{"compound": "ordered MoS0.5Se1.5", "space_group": "P2/m", "system": "2D form, 3 monolayers", "method": "vdW-DF-cx", "remark": "doubtful", "ionization potential [eV]": 4.93}
{"compound": "S1 Se1 Ti1", "space_group": "P63mc", "system": "2D form, 1-layer-thick film", "method": "DFT (PBE)", "ionization potential [eV]": 6.16}
{"compound": "Mo1 Se3 Te1 W1", "space_group": "C2/m", "system": "2D form, 2 monolayers", "method": "HSE06@PBE", "ionization potential [eV]": 4.66}
{"compound": "ordered Ba0.5Ca0.5F2 (11-20)", "space_group": "R-3m", "system": "film thickness 4.1 Å", "method": "DFT (PBEsol)", "ionization potential [eV]": 6.87}